Simulation summary

C15 ScAl2 (Fd-3m), at a pressure of 10 GPa | PBE | DOS near EF (about ±0.2 eV) 0.588 states/eV per atom